Calculated properties

At the EV93 level, rhombohedral KTaF6 (No. 166) shows a calculated band gap of 6.42 eV.
At the HSE06 hybrid DFT level, monoclinic SiO2 (No. 5) shows a calculated band gap of 7.44 eV. In the lab, SiO2 (phase not stated) shows a band gap of 9.0 eV (300 K).
According to optB88-vdW, CaLu2Ru (P4/mmm) has a calculated band gap of 0.00 eV.
At the r2SCAN meta-GGA level, InGa3Al2N6 (Pmm2) shows a calculated band gap of 1.87 eV.
According to HSE06 hybrid DFT, rhombohedral ordered Ga0.8Al0.2As (No. 160) (in the Ga4AlP5 lattice) has a calculated band gap of 1.83 eV. As measured, Ga0.8Al0.2As (alloy, F-43m) has a band gap of 1.7 eV (film, host layers of quantum well solar cell).
According to HSE06 hybrid DFT, tetragonal Ba4SbTe2Cl (No. 139) has a calculated band gap of 1.22 eV.
According to HSE06 hybrid DFT, GeCdZn5Se7 (R3m) has a calculated band gap of 1.46 eV.
According to HISS, orthorhombic RhB (No. 71) has a calculated band gap of 0.00 eV.
At the HSE06 hybrid DFT level, SnSb2Te4 (R-3m) (-1% uniaxial strain along [1-100]) shows a calculated band gap of 0.54 eV.
At the r²SCAN-L level, Zr6In2N (Fm-3m) (on the lattice of Ti6In2N) shows a calculated band gap of 0.00 eV.
At the optB86b-vdW level, tetragonal AgTl4AlSe8 (No. 111) shows a calculated band gap of 0.00 eV.
At the PBEsol+SOC level, tetragonal Pd2Cu2InSn (No. 107) (ε_biax = -0.8% in the (110) plane) shows a calculated band gap of 0.00 eV.
At the vdW-DF2 level, tetragonal CsAgC2 (No. 131) shows a calculated band gap of 2.52 eV.
At the r2SCAN meta-GGA level, Zn4S2SeTe (I-42m) shows a calculated band gap of 1.81 eV.
According to HSE12s, orthorhombic BaCa2Zn2 (No. 65) has a calculated band gap of 0.00 eV.
According to HISS, rhombohedral V3IrGeSi3 (No. 146) has a calculated band gap of 0.00 eV.